First-principles data

Task: estimate the transition-state theory with Eckart tunneling on PW6B95-D3(BJ)//ωB97X-D3(BJ) result for the gas-phase silylation Cu(hfac)(vtms) + SiH4 → Cu(SiH3)(vtms) + Hhfac (Hhfac: hexafluoroacetylacetone (enol), hfac: hexafluoroacetylacetonate, vtms: vinyltrimethylsilane, SiC5H12) (remark: not checked against measurements).
Answer: log10 of the rate constant in cm³ molecule⁻¹ s⁻¹ (100 °C, high-pressure limit) -32.3, log10 of the rate constant in cm³ molecule⁻¹ s⁻¹ (200 °C, high-pressure limit) -28.2, log10 of the rate constant in cm³ molecule⁻¹ s⁻¹ (300 °C, high-pressure limit) -25.5 and log10 of the rate constant in cm³ molecule⁻¹ s⁻¹ (400 °C, high-pressure limit) -23.6

Task: estimate the transition-state theory with Eckart tunneling on PW6B95-D3(BJ)//ωB97X-D3(BJ) result for the gas-phase reaction Si(CH3)3(NHSi(CH3)3) + Si(NH2)(OSiH3)3 → Si(CH3)3(NHSi(OSiH3)3) + Si(CH3)3(NH2) (second reactant: a molecular model of an amino group on oxide; surface modeled: silicon oxynitride) (remark: not checked against measurements).
Answer: log10 of the rate constant in cm³ molecule⁻¹ s⁻¹ (100 °C, high-pressure limit) -37.1, log10 of the rate constant in cm³ molecule⁻¹ s⁻¹ (200 °C, high-pressure limit) -33.2, log10 of the rate constant in cm³ molecule⁻¹ s⁻¹ (300 °C, high-pressure limit) -30.7 and log10 of the rate constant in cm³ molecule⁻¹ s⁻¹ (400 °C, high-pressure limit) -28.9

Q: What does transition-state theory with Eckart tunneling on ωB97M-V//ωB97X-D3(BJ) give for the gas-phase oxidative addition of H2 to [Ir(acac)(cod)] to give [IrH2(acac)(cod)] (acac: acetylacetonate, cod: 1,5-cyclooctadiene) (remark: this method missed its lab check on rates; may be far slower at low pressure)?
A: The log10 of the rate constant in cm³ molecule⁻¹ s⁻¹ (100 °C, high-pressure limit) is -19.5, the log10 of the rate constant in cm³ molecule⁻¹ s⁻¹ (200 °C, high-pressure limit) is -17.9, the log10 of the rate constant in cm³ molecule⁻¹ s⁻¹ (300 °C, high-pressure limit) is -16.9 and the log10 of the rate constant in cm³ molecule⁻¹ s⁻¹ (400 °C, high-pressure limit) is -16.1.

Q: What does transition-state theory with Eckart tunneling on r2SCAN-D4//ωB97X-D3(BJ) give for the gas-phase reaction Ru(EtCp)(dmpd) + C6H5OH → Ru(OC6H5)(dmpd) + EtCpH (second reactant: a molecular model of a phenolic hydroxyl; surface modeled: an oxidised carbon mask, or a resist; EtCpH: 1-ethylcyclopentadiene, dmpd: 2,4-dimethylpentadienyl) (remark: not checked against measurements)?
A: The log10 of the rate constant in cm³ molecule⁻¹ s⁻¹ (100 °C, high-pressure limit) is -33.5, the log10 of the rate constant in cm³ molecule⁻¹ s⁻¹ (200 °C, high-pressure limit) is -29.8, the log10 of the rate constant in cm³ molecule⁻¹ s⁻¹ (300 °C, high-pressure limit) is -27.5 and the log10 of the rate constant in cm³ molecule⁻¹ s⁻¹ (400 °C, high-pressure limit) is -25.8.

Task: estimate the transition-state theory with Eckart tunneling on PBE0-D3(BJ)//ωB97X-D3(BJ) result for the formation of Ru(NH2)2(CO)3 from Ru(CO)3 and N2H4 by gas-phase oxidative addition (remark: the same calculation in ωB97M-V missed its lab check on rates; spin-contaminated; a lower saddle may exist; may be far slower at low pressure).
Answer: log10 of the rate constant in cm³ molecule⁻¹ s⁻¹ (100 °C, high-pressure limit) -13.9, log10 of the rate constant in cm³ molecule⁻¹ s⁻¹ (200 °C, high-pressure limit) -14.1, log10 of the rate constant in cm³ molecule⁻¹ s⁻¹ (300 °C, high-pressure limit) -14.2 and log10 of the rate constant in cm³ molecule⁻¹ s⁻¹ (400 °C, high-pressure limit) -14.2

Task: estimate the transition-state theory with Eckart tunneling on r2SCAN-D4//ωB97X-D3(BJ) result for the gas-phase ligand exchange Ir(CH2CHCH2)(CO)3 + Si2H6 → IrH(CO)3 + CH2CHCH2SiH2SiH3 (remark: not checked against measurements; part of the path wasn't followed, so the barrier may be higher; one step's saddle wasn't found in DFT).
Answer: log10 of the rate constant in cm³ molecule⁻¹ s⁻¹ (100 °C, high-pressure limit) -27.9, log10 of the rate constant in cm³ molecule⁻¹ s⁻¹ (200 °C, high-pressure limit) -25.1, log10 of the rate constant in cm³ molecule⁻¹ s⁻¹ (300 °C, high-pressure limit) -23.3 and log10 of the rate constant in cm³ molecule⁻¹ s⁻¹ (400 °C, high-pressure limit) -21.9

Q: What does transition-state theory with Eckart tunneling on ωB97M-V//ωB97X-D3(BJ) give for the gas-phase reaction MoOCl4 + B(OH)(OSiH3)2 → MoO(OB(OSiH3)2)Cl3 + HCl (second reactant: a molecular model of boron's hydroxyl; surface modeled: silica) (remark: not checked against measurements)?
A: The log10 of the rate constant in cm³ molecule⁻¹ s⁻¹ (100 °C, high-pressure limit) is -18.8, the log10 of the rate constant in cm³ molecule⁻¹ s⁻¹ (200 °C, high-pressure limit) is -18.1, the log10 of the rate constant in cm³ molecule⁻¹ s⁻¹ (300 °C, high-pressure limit) is -17.7 and the log10 of the rate constant in cm³ molecule⁻¹ s⁻¹ (400 °C, high-pressure limit) is -17.3.

Q: What does transition-state theory with Eckart tunneling on ωB97M-V//ωB97X-D3(BJ) give for the gas-phase reaction Si(CH3)3(N(CH3)2) + Si(OCH3)(OSiH3)3 → Si(CH3)3(OCH3) + Si(OSiH3)3(N(CH3)2) (second reactant: a molecular model of a methoxy group; surface modeled: silica) (remark: not checked against measurements; part of the path wasn't followed, so the barrier may be higher)?
A: The log10 of the rate constant in cm³ molecule⁻¹ s⁻¹ (100 °C, high-pressure limit) is -29.1, the log10 of the rate constant in cm³ molecule⁻¹ s⁻¹ (200 °C, high-pressure limit) is -27.1, the log10 of the rate constant in cm³ molecule⁻¹ s⁻¹ (300 °C, high-pressure limit) is -25.7 and the log10 of the rate constant in cm³ molecule⁻¹ s⁻¹ (400 °C, high-pressure limit) is -24.7.

Q: What does transition-state theory with Eckart tunneling on PBE0-D3(BJ)//ωB97X-D3(BJ) give for the gas-phase protolysis Co(acac)2 + HCl → Co(acac)Cl + Hacac (Hacac: acetylacetone (enol), acac: acetylacetonate) (remark: the same calculation in ωB97M-V missed its lab check on rates)?
A: The log10 of the rate constant in cm³ molecule⁻¹ s⁻¹ (100 °C, high-pressure limit) is -13.2, the log10 of the rate constant in cm³ molecule⁻¹ s⁻¹ (200 °C, high-pressure limit) is -13.1, the log10 of the rate constant in cm³ molecule⁻¹ s⁻¹ (300 °C, high-pressure limit) is -13.0 and the log10 of the rate constant in cm³ molecule⁻¹ s⁻¹ (400 °C, high-pressure limit) is -12.9.

Task: estimate the transition-state theory with Eckart tunneling on ωB97M-V//ωB97X-D3(BJ) result for the gas-phase conversion of GeH4 to GeH3OCH3 via protonolysis by CH3OH with release of H2 (remark: this method missed its lab check on rates).
Answer: log10 of the rate constant in cm³ molecule⁻¹ s⁻¹ (100 °C, high-pressure limit) -36.9, log10 of the rate constant in cm³ molecule⁻¹ s⁻¹ (200 °C, high-pressure limit) -31.8, log10 of the rate constant in cm³ molecule⁻¹ s⁻¹ (300 °C, high-pressure limit) -28.4 and log10 of the rate constant in cm³ molecule⁻¹ s⁻¹ (400 °C, high-pressure limit) -26.0

Task: estimate the transition-state theory with Eckart tunneling on PW6B95-D3(BJ)//ωB97X-D3(BJ) result for the gas-phase protolysis Rh(Me-amd)(CO)2 + HCOOH → Rh(HCOO)(CO)2 + HMe-amd (HMe-amd: N,N'-dimethylacetamidine, Me-amd: N,N'-dimethylacetamidinate) (remark: the same calculation in ωB97M-V missed its lab check on rates; overstated, as the saddle lies below the reactants).
Answer: log10 of the rate constant in cm³ molecule⁻¹ s⁻¹ (100 °C, high-pressure limit) -17.7, log10 of the rate constant in cm³ molecule⁻¹ s⁻¹ (200 °C, high-pressure limit) -17.3, log10 of the rate constant in cm³ molecule⁻¹ s⁻¹ (300 °C, high-pressure limit) -16.9 and log10 of the rate constant in cm³ molecule⁻¹ s⁻¹ (400 °C, high-pressure limit) -16.7

Q: What does transition-state theory with Eckart tunneling on PW6B95-D3(BJ)//ωB97X-D3(BJ) give for the gas-phase protolysis MoO2Cl2 + CH3CH(CH3)OH → MoO2(CH3CH(CH3)O)Cl + HCl (remark: the same calculation in ωB97M-V missed its lab check on rates)?
A: The log10 of the rate constant in cm³ molecule⁻¹ s⁻¹ (100 °C, high-pressure limit) is -18.8, the log10 of the rate constant in cm³ molecule⁻¹ s⁻¹ (200 °C, high-pressure limit) is -18.1, the log10 of the rate constant in cm³ molecule⁻¹ s⁻¹ (300 °C, high-pressure limit) is -17.6 and the log10 of the rate constant in cm³ molecule⁻¹ s⁻¹ (400 °C, high-pressure limit) is -17.3.

Q: What does transition-state theory with Eckart tunneling on PW6B95-D3(BJ)//ωB97X-D3(BJ) give for the abstraction NiCl2(g) + H(g) → NiCl(g) + HCl(g) (remark: not checked against measurements; in ωB97M-V at 300 °C it's limited by collisions, so only an upper bound; overstated, as the saddle lies below the reactants)?
A: The log10 of the rate constant in cm³ molecule⁻¹ s⁻¹ (100 °C, high-pressure limit) is -8.7, the log10 of the rate constant in cm³ molecule⁻¹ s⁻¹ (200 °C, high-pressure limit) is -8.6, the log10 of the rate constant in cm³ molecule⁻¹ s⁻¹ (300 °C, high-pressure limit) is -8.6 and the log10 of the rate constant in cm³ molecule⁻¹ s⁻¹ (400 °C, high-pressure limit) is -8.5.

Q: What does transition-state theory with Eckart tunneling on PW6B95-D3(BJ)//ωB97X-D3(BJ) give for the gas-phase conversion of HfF4 to Hf(HCOO)F3 via protonolysis by HCOOH with release of HF (remark: the same calculation in ωB97M-V missed its lab check on rates; overstated, as the saddle lies below the reactants)?
A: The log10 of the rate constant in cm³ molecule⁻¹ s⁻¹ (100 °C, high-pressure limit) is -12.9, the log10 of the rate constant in cm³ molecule⁻¹ s⁻¹ (200 °C, high-pressure limit) is -13.2, the log10 of the rate constant in cm³ molecule⁻¹ s⁻¹ (300 °C, high-pressure limit) is -13.3 and the log10 of the rate constant in cm³ molecule⁻¹ s⁻¹ (400 °C, high-pressure limit) is -13.3.

Task: estimate the transition-state theory with Eckart tunneling on r2SCAN-D4//ωB97X-D3(BJ) result for the metathesis reaction PtCl2(CO)2 + BH3 → PtHCl(CO)2 + BH2Cl in the gas phase (remark: not checked against measurements; overstated, as the saddle lies below the reactants).
Answer: log10 of the rate constant in cm³ molecule⁻¹ s⁻¹ (100 °C, high-pressure limit) -10.2, log10 of the rate constant in cm³ molecule⁻¹ s⁻¹ (200 °C, high-pressure limit) -10.9, log10 of the rate constant in cm³ molecule⁻¹ s⁻¹ (300 °C, high-pressure limit) -11.3 and log10 of the rate constant in cm³ molecule⁻¹ s⁻¹ (400 °C, high-pressure limit) -11.5

Task: estimate the transition-state theory with Eckart tunneling on r2SCAN-D4//ωB97X-D3(BJ) result for the formation of CH3Si(CH3)2SiCl3 from SiCl(CH3)3 and SiCl2 via gas-phase insertion (remark: the same calculation in ωB97M-V missed its lab check on rates; may be far slower at low pressure).
Answer: log10 of the rate constant in cm³ molecule⁻¹ s⁻¹ (100 °C, high-pressure limit) -19.9, log10 of the rate constant in cm³ molecule⁻¹ s⁻¹ (200 °C, high-pressure limit) -18.9, log10 of the rate constant in cm³ molecule⁻¹ s⁻¹ (300 °C, high-pressure limit) -18.2 and log10 of the rate constant in cm³ molecule⁻¹ s⁻¹ (400 °C, high-pressure limit) -17.7